First-principles data

[DFT-PBEsol] NiAs-type SnCu in P6₃/mmc (remark: without LO-TO splitting): highest zone-center phonon = 236 cm-1
[DFT-PBEsol] Ti₆Zn₂C in P4/mmm: formation energy = -0.34 eV/atom